DFT results

PET-OMat-S (machine-learned potential) run on TiVO4 in I-4m2 finished: total energy with respect to the P2 structure = -67.46 meV atom⁻¹
LDA (VWN) run on L10 NiPt in No. 123 (remark: doubtful: it includes the strain energy of another functional's geometry) finished: total energy with respect to the P2 structure = -38.73 meV atom⁻¹